Simulation summary

Compound, Space group, Method, Remark, ΔE_mix vs. P4/mbm SrTiO3 and P4/mbm SrZrO3 [meV/atom]
ordered SrZr0.5Ti0.5O3, P4/m, MACE-MPA-0+D3(BJ) (machine-learned potential), doubtful: the cell and its end members may not have kept one structure, 25.31